DFT results

crystal & space group & system & method & remark & result & experimental value \\
\hline
AgCNS & R3m & +1% uniaxial strain along [1-100] & r2SCAN & - & unit cell dimension a 4.273 Å; c-axis lattice parameter 17.41 Å; mass density 3.029 g/cm3; mean nearest-neighbour distance 1.545 Å; shortest S–neighbor distance in the first coordination shell 1.656 Å; maximum distance from S to its first-shell neighbors 1.656 Å & unstrained AgCNS (C2/c): density = 3.746 g/cm³ \\
TaW2CN2 & No. 8 & - & BEEF-vdW & - & mean density of states in a window of roughly ±0.2 eV centred on E_F 0.326 states/eV per atom & - \\
NaCa3Zn2 & No. 99 & constrained to the SrCa3Zn2 lattice & PBEsol & without LO-TO splitting & maximum zone-center phonon frequency (no LO-TO splitting) 160 cm⁻¹ & - \\
InBi2AsTa4O16 & No. 1 & - & MACE-MPA-0 (machine-learned potential) & - & G_VRH 54.00 GPa; aggregate Young's modulus Y (VRH) 135.6 GPa; maximum phonon frequency at Γ (simulation cell) 869.3 cm⁻¹; Poisson's ratio (Voigt–Reuss–Hill average) 0.256; aggregate compressional wave velocity V_P 4.487 km/s; aggregate shear-wave velocity V_S 2.571 km/s & - \\
KNO2 (potassium nitrite) & No. 38 & - & PBEsol & - & enthalpy of formation -0.98 eV atom⁻¹ & KNO2 (rhombic): formation enthalpy = -88.39 kcal/mol, or -0.9582 eV/atom (298 K) \\
AuAlS2 & No. 15 & (001) in-plane biaxial strain of +1.5% & PBEsol+D3 & - & elastic strain energy 3.535 meV atom⁻¹; average in-plane stress (tensile positive) 2.174 GPa & - \\
Hf3Te2Se & No. 155 & - & optB88-vdW & - & incompressibility 107 GPa & - \\
La2InCuSi2 & No. 187 & constrained to the La2AgCuSi2 lattice & r2SCAN & - & mean density of states in a window of roughly ±0.2 eV centred on E_F 0.679 states/eV per atom; Drude plasma energy ħω_p averaged over directions 2.794 eV; ab-plane unscreened plasma frequency 3.101 eV; ρ_0λ averaged over transport directions 19.02 10⁻¹⁶ Ω m²; in-plane ρλ product 16.59 10⁻¹⁶ Ω m² & - \\
MgCdZn3O5 & No. 160 & - & LDA & - & computed minimum direct band gap 0.492 eV & - \\
K2TeBr4I2 & I4/m & +3% biaxial strain in the (001) plane & HSE06 & - & computed minimum direct band gap 2.744 eV & - \\
Sc2AuCu & Fm-3m & - & AM05 & without LO-TO splitting & maximum zone-center phonon frequency (no LO-TO splitting) 231 cm⁻¹ & - \\
Zr2PdIn & P4/mmm & - & N12 & - & mean density of states in a window of roughly ±0.2 eV centred on E_F 0.838 states/eV per atom; Fermi velocity averaged over the Fermi surface 3.604 10⁵ m/s & - \\
NaRbAu2 & No. 123 & - & LDA & - & average volume per atom 24.3 Å^3/atom & - \\
Ge5SSe2Te2 & No. 160 & (0001) plane strained biaxially by +2%, remaining dimensions unchanged & r2SCAN & - & lowest zone-centre optic mode frequency (negative when imaginary) 30.28 cm⁻¹ & - \\
Ti3SiN2 & No. 194 & - & PET-MAD-S 1.6 (machine-learned potential) & - & average volume per atom 11.4 Å^3/atom & - \\
CdZnSSe & No. 160 & under uniaxial strain of -1.5% in the [0001] direction & r2SCAN & - & elastic strain energy 1.670 meV atom⁻¹; uniaxial stress (tension positive) -1.358 GPa & - \\
HfPt2Au & I4/mmm & - & r2SCAN & without LO-TO splitting & maximum zone-center phonon frequency (no LO-TO splitting) 147 cm⁻¹ & - \\
Nb4InC2Te & No. 187 & - & SevenNet-l3i5 (machine-learned potential) & - & C44 44.76 GPa; Poisson's ratio (Voigt–Reuss–Hill average) 0.336; aggregate compressional wave velocity V_P 5.015 km/s; aggregate shear-wave velocity V_S 2.494 km/s; Debye temperature derived from elastic moduli 327.5 K & - \\
TaNb4 & P-1 & - & PBEsol & - & average volume per atom 17.6 Å^3/atom & - \\
LaAl2B2 & No. 164 & constrained to the LaAl2C2 lattice & rMS-RPBEl & - & mean density of states in a window of roughly ±0.2 eV centred on E_F 0.401 states/eV per atom & - \\
Zr4CuAg & No. 123 & - & optB86b-vdW & - & mean density of states in a window of roughly ±0.2 eV centred on E_F 0.705 states/eV per atom & - \\
PdAu2In & No. 123 & - & vdW-DF-C09 & - & computed band-gap energy 0.00 eV & - \\
ScBiO3 & No. 12 & - & HSE06 & - & computed band-gap energy 3.30 eV & - \\
NbIn2 & P4/mmm & - & PET-MAD-S 1.6 (machine-learned potential) & - & G_VRH 37.78 GPa; aggregate Young's modulus Y (VRH) 100.1 GPa; C11 179.6 GPa; C12 34.13 GPa; C13 60.13 GPa; C33 196.1 GPa & - \\